Calculated properties

[r²SCAN] Ta₂TiSi₃C₆ in P3m1 (remark: without LO-TO splitting): top optical phonon = 786 cm⁻¹
[PET-OMat-S (machine-learned potential)] RbNaLi2S2 in P4mm (remark: without LO-TO splitting): top optical phonon = 425 cm⁻¹
[GGA-PBEsol] M'-type YTaO₄, under biaxial strain of -1.5% in the (010) plane, other dimensions fixed (remark: without LO-TO splitting): top optical phonon = 820 cm⁻¹ [experiment: unstrained YTaO4 (M' (modified monoclinic), P2/c): highest zone-centre phonon 818 cm⁻¹ (powder, Raman-active modes only, Raman spectroscopy)]
[PBE0] GaAlB₂P₄ in Pm, under biaxial strain of -2.4% in the (100) plane, other dimensions fixed (remark: without LO-TO splitting): top optical phonon = 779 cm⁻¹
[r²SCAN] Cs₂RuClBr₅ in I4mm (remark: without LO-TO splitting): top optical phonon = 303 cm⁻¹
[vdW-DF2] B19 WIr, under biaxial strain of -2.25% in the (010) plane, other dimensions fixed (remark: without LO-TO splitting): top optical phonon = 189 cm⁻¹
[sX-LDA] B3 BeS (remark: without LO-TO splitting): top optical phonon = 594 cm⁻¹
[PET-OMat-S (machine-learned potential)] Lu₂NS in R3m (remark: without LO-TO splitting): top optical phonon = 397 cm⁻¹
[PET-OMAD-S (machine-learned potential)] In4GaSb5 in Imm2, +2.4% biaxial strain in the (001) plane (remark: without LO-TO splitting): top optical phonon = 192 cm⁻¹
[SOGGA] YFe₂Ga₂C in P4/mmm, (001) plane strained biaxially by -1.5% (remark: without LO-TO splitting): top optical phonon = 648 cm⁻¹
[rVV10] W₃Se₄Te₂ in P-3m1 (remark: without LO-TO splitting): top optical phonon = 249 cm⁻¹
[GGA-PBEsol] CdMgSe2 in Pmc21 (remark: without LO-TO splitting): top optical phonon = 282 cm⁻¹
[DFT-LDA] chalcopyrite AgTlSe2 in I-42d (remark: without LO-TO splitting): top optical phonon = 188 cm⁻¹
[GGA-PBEsol] MnP in Cmcm (remark: without LO-TO splitting): top optical phonon = 484 cm⁻¹
[MACE-MPA-0 (machine-learned potential)] Sc₂HfInC in P4/mmm (remark: without LO-TO splitting): top optical phonon = 386 cm⁻¹
[GGA-PBEsol] TiRu₂RhAl₂ in Cmmm (remark: without LO-TO splitting): top optical phonon = 350 cm⁻¹